Computed values

Calculations on cubic Nb3Ni (Pm-3n, cubic) with PET-OMat-S (machine-learned potential) yield a lowest zone-centre optic mode frequency (negative when imaginary) of 115.7 cm-1. Calculations on SrMg2Si2O7 (Imm2) with DFT (PBEsol) yield a lowest zone-centre optic mode frequency (negative when imaginary) of 132.7 cm-1, an average ε∞ of 3.226 and a zero-frequency electronic refractive index (directional average) of 1.796. With DFT (r2SCAN), we obtain for trigonal LiAgPbF6 (P312, trigonal) a lowest zone-centre optic mode frequency (negative when imaginary) of -39.22 cm-1. With hybrid DFT (HSE06), we obtain for trigonal Ru2AlSi2 (P-3m1, trigonal) (cell parameters taken from Co2AlSi2) a lowest zone-centre optic mode frequency (negative when imaginary) of 165.7 cm-1.